Computed values

With DFT-HSE06, we obtain for MgAt2 (space group I-42d) an elastic constant C13 of 4.84 GPa, an elastic constant C33 of 9.03 GPa, an elastic constant C44 of 5.46 GPa, a Poisson's ratio (Hill average) of 0.231, a longitudinal speed of sound in a polycrystal of 1.301 km/s and a transverse speed of sound in a polycrystal of 0.770 km/s. Calculations on ScPt2Ag (space group P4/mmm) with DFT-PBEsol yield an elastic constant C13 of 147.4 GPa, an elastic constant C33 of 275.5 GPa, an elastic constant C44 of 94.47 GPa, a Poisson's ratio (Hill average) of 0.313, a longitudinal speed of sound in a polycrystal of 4.528 km/s and a transverse speed of sound in a polycrystal of 2.361 km/s. With DFT-r2SCAN, we obtain for potassium lutetium sulfide (space group P6_3/mmc) an elastic constant C13 of 25.12 GPa, an elastic constant C33 of 89.16 GPa, an elastic constant C44 of 28.75 GPa, a Poisson's ratio (Hill average) of 0.234, a longitudinal speed of sound in a polycrystal of 4.501 km/s and a transverse speed of sound in a polycrystal of 2.654 km/s. Calculations on ScFeC2 (space group P4/nmm) with DFT-PBEsol yield an elastic constant C13 of 128.2 GPa, an elastic constant C33 of 399.2 GPa, an elastic constant C44 of 66.33 GPa, a largest spin moment on one atom of 0.816 μB, a Poisson's ratio (Hill average) of 0.301 and a longitudinal speed of sound in a polycrystal of 8.065 km/s.